formula & symmetry & case & theory & remark & result \\
\hline
the reaction Ta(NH)F* + H* → Ta(NH)* + HF* on N-terminated ε-TaN(10-11) & - & - & rev-vdW-DF2 & this method missed its lab check; a reactant or product has no intact minimum & activation barrier with respect to the separately adsorbed reactants 3.74 eV \\
H interstitial in amorphous In-Ga-O (In:Ga = 1:1) & - & Fermi level at the conduction band minimum, against ½H2 & DD-PBE0 & a learned potential made the glass; not checked against measurements & site-to-site standard deviation of the formation energy in charge state +1 0.25 eV; site-to-site spread (1σ) in the formation energy of the -1 state with only the hydride counted for the -1 state 0.23 eV \\
gas-phase reaction SnCl3(OiPr) → SnCl2(OiPr) + Cl & - & - & PBE0-D3(BJ) & - & R(Sn-Cl_LG) in the reactant, LG = leaving group 2.304 Å; total Wiberg-Mayer bond index to the leaving ligand 0.82; k$_{rel}$ (relaxed force constant) of the bond undergoing dissociation 236 N/m; sum of Bader atomic charges over the leaving ligand in the reactant -0.54 e; ΔE$_{elec}$ for dissociation into unrelaxed fragments 363 kJ/mol \\
dimerized Si(100) (2×1) fully covered by OH/H pairs, one per dimer, with the OH groups in line along one side of the row & - & C atom (bonded to 3 H and O; one of 4 alike) of intact adsorbed Hf(OMe)4, coverage 0.85 per nm² & r2SCAN on r2SCAN+rVV10 geometries & - & initial-state Bader charge of C (no core hole) 0.52 e; Bader charge of C with the core hole (hole charge included) -0.57 e; Bader electron gain ΔN of the adsorbate in response to core ionization (overestimates the transferred charge) 0.08; spread of the C 1s initial-state shifts across like atoms (highest minus lowest) 0.39 eV \\
peroxy linkage formed by self-trapped holes (charge state +2) in an amorphous oxide of In and Ga in the atomic ratio 1:2 & - & on atoms within a few Å of an O site at the top of the valence band, originally bonded to Ga at 1.81 Å, Ga at 1.86 Å & DD-PBE0 & a learned potential made the glass; not checked against measurements, and a related check on crystals missed; one site in one model & E$_{c}$ − ε(2+/0) 2.29 eV; ε(2+/0) − E$_{v}$ 1.55 eV \\
Al(CH$_{3}$CH(CH$_{2}$)CH$_{3}$)2* + TaBr$_{5}$* → Al(CH$_{3}$CH(CH$_{2}$)CH$_{3}$)2Br* + TaBr$_{4}$* on the Al-terminated Al$_{3}$Ta(110) surface & - & - & optB88-vdW//rev-vdW-DF2 & this method puts whole depositions too far uphill & reaction energy for separately adsorbed reactants and products -1.40 eV \\
amorphous InGaZnO4 of low density (5.24 g/cm³) & - & O atom (neighbours Ga at 1.83 Å (which has 4 O), Ga at 1.89 Å (5 O), Ga at 1.95 Å (5 O)), defect-free, quenched sample 1, 1 eV broadening, energy scale calibrated to ZnO's measured peak & r2SCAN with a full core hole & such values missed their lab check; a learned potential made the glass & O K-edge absorption onset at a cross section of 0.25 Mb 532.86 eV; spectral centroid E$_{c}$ of the oxygen K-edge absorption in the range 528 to 548 eV 539.19 eV; energy of the 1st of 4 peaks in the oxygen K-edge X-ray absorption spectrum 535.0 eV; O K-edge XAS peak position (peak 2 of 4) 536.8 eV; E$_{peak}$ (O K-edge absorption, peak 3 of 4) 539.3 eV; O K-edge XAS peak position (4th of 4 peaks) 541.6 eV \\
tungstenite (tungsten disulfide) & P6$_{3}$/mmc & C-N pair (C$_\text{S}$–N$_\text{S}$), 2H polytype, at the measured lattice, charge -1, atom: C with 1 N at 1.68 Å and 3 W at 2.03 Å, part of the defect & r2SCAN ΔSCF & such values missed their lab check & C 1s binding energy minus that of carbon substituting for sulfur in charge state -2 2.16 eV; initial-state term of ΔE$_{B}$(C 1s) (reference: C on the S site, defect charge -2) 1.66 eV; final-state component of the C 1s CLS (vs. C_S with q = -2) 0.50 eV \\
clean Si(001)-2×1 & - & reaction AsH3(g) → AsH2* + H* (dissociative adsorption; AsH2 goes to the Si atom and H to the Sb atom) at the two atoms of one dimer (bare Si and bare Sb), 2.36 nm² cell & RPBE//r2SCAN+rVV10 & not checked against measurements & reaction energy relative to the separated reactants -0.20 eV; best-site reaction energy, separated reactants to product (best of the sites found) -0.47 eV \\
cubic indium(III) oxide & - & Li incorporated on the In sublattice, on the In site with 6 O neighbours at a mean 2.19 Å, net spin 1 μB at charge -1 and 0 μB at charge -2 & DD-r2SCAN & one charge is never the lowest (negative U); the host also self-traps holes; such values missed their lab check & full width at half maximum of the emission band at 0 K for hole capture at charge -2 0.42 eV \\
clean Ru(0001) surface versus an a-Al$_{2}$O$_{3}$ surface with 7.2 OH groups per nm² & - & initial uptake of trimethylaluminium after the inhibitor aniline (100 Pa; a full layer wherever it stays), precursor at 10 Pa & transition-state theory on rev-vdW-DF2//r2SCAN+rVV10 (no better than guessing on published processes) & this method missed its lab check on sticking probabilities; first steps on ideal surfaces, not a film's selectivity; one patch of a glass that a learned potential made; the slab has a lower form; this approach missed its lab check on selectivity; uptake on Ru(0001) may be too high & log10 of the Ru(0001)/Al$_{2}$O$_{3}$ uptake rate ratio at 150 °C 0.0; log10 of the Ru(0001)/Al$_{2}$O$_{3}$ uptake rate ratio at 250 °C 0.0; log10 of the Ru(0001)/Al$_{2}$O$_{3}$ uptake rate ratio at 350 °C 0.0 \\
the gas-phase dissociative ionization e⁻ + WHCl5 → WCl5⁺ + H + 2 e⁻ & - & - & r2SCAN-D4//ωB97X-D3(BJ) & not checked against measurements & thermochemical onset at 0 K 9.77 eV \\
Ti(C$_{6}$H$_{6}$)$_{2}$* → Ti(C$_{6}$H$_{6}$)* + C$_{6}$H$_{6}$* step on the Al-terminated (110) facet of γ-TiAl & - & - & rev-vdW-DF2 & this method missed its lab check; the saddle is mainly another motion than the bond's breaking & barrier height from the adsorbed reactant to the transition state 1.10 eV; E$_{TS}$ − E(gas-phase reactant) 0.38 eV \\
dissociative step AlF → Al + F with all species adsorbed on Al/Ir-terminated IrAl(110) & - & - & optB88-vdW//rev-vdW-DF2 & the same calculation in rev-vdW-DF2 missed its lab check & barrier height from the adsorbed reactant to the transition state 1.74 eV; E$_{TS}$ − E(gas-phase reactant) -1.35 eV \\
W(110) whose terrace holds 5.3 Cl atoms per nm² & - & etch step *WOCl + *Cl → WOCl2(g) (the W is an adatom, and takes Cl from the terrace), 1.13 nm² cell & rev-vdW-DF2//r2SCAN+rVV10 & not checked against measurements & activation energy barrier 0.90 eV; backward barrier from the adsorbed product state 0.19 eV \\
a Si dangling bond (backed by three C) near the interface of SiO2 on the polar faces of 4H-SiC & - & 0.8 Å into the 4H-SiC from interface 1, the Si face, (0001), of 4H-SiC against SiO2, total charge +1, reaction: Si-H → bare Si + H in a nearby bond & r2SCAN & one path at one site in one model; a route with other bond changes is lower; an end point may not be fully relaxed; the same calculation in HSE06 missed its lab check & energy of the transition state relative to the neutral passivated site alone and a hole at the valence edge of 4H-SiC 2.45 eV \\